DFT results

CrMoSi4C6 (space group P3m1)
functional: PET-OMat-S (machine-learned potential)
energy of formation: 0.1 eV per atom

orthorhombic Al3 As1 P1 Sb1 (space group Imm2, No. 44)
functional: PET-OMat-S (machine-learned potential)
energy of formation: -0.4 eV per atom

tetragonal Al1 Ba1 Cu1 Si2 (space group I-4m2, No. 119)
functional: PET-OMat-S (machine-learned potential)
energy of formation: -0.3 eV per atom

tetragonal Ge1 Si1 Zr4 (space group I422, No. 97)
functional: BLYP
remark: doubtful: it includes the strain energy of another functional's geometry
energy of formation: -0.6 eV per atom

Pt5Rh (space group P4/mmm)
functional: DFT-r2SCAN
energy of formation: 0.0 eV per atom

trigonal Cl6 Cs1 Mn1 Sc1 (space group P312, No. 149)
functional: DFT-HSE06
energy of formation: -2.1 eV per atom

rhombohedral Cd1 Pb3 S5 Sn1 (space group R3m, No. 160)
functional: DFT-r2SCAN
energy of formation: -0.6 eV per atom

RuPt2 (space group Cmcm)
functional: MACE-MPA-0 (machine-learned potential)
energy of formation: 0.1 eV per atom

Ge2Sn7C (space group R3m)
functional: PET-OMat-S (machine-learned potential)
energy of formation: 0.4 eV per atom

orthorhombic Al3 As2 Ga1 N2 (space group Cmm2, No. 35)
functional: r2SCAN+SOC
remark: doubtful: it includes the strain energy of another functional's geometry
energy of formation: -0.6 eV per atom

Zr2MoAu (space group Fm-3m)
functional: DFT-r2SCAN
energy of formation: -0.3 eV per atom

hexagonal S2 Se2 V1 W1 (space group P-6m2, No. 187)
functional: rVV10
energy of formation: -0.8 eV per atom

trigonal Al2 Fe9 Zn1 (space group P-3m1, No. 164)
functional: DFT-PBEsol
energy of formation: -0.1 eV per atom

monoclinic Cu1 Ta2 (space group P21/m, No. 11)
functional: PET-MAD-S 1.6 (machine-learned potential)
energy of formation: 0.1 eV per atom

XeBr2 (space group I4/mmm)
functional: rVV10
energy of formation: -0.2 eV per atom

orthorhombic C3 Ge8 Sn1 (space group Pmm2, No. 25)
functional: DFT-r2SCAN
energy of formation: 0.8 eV per atom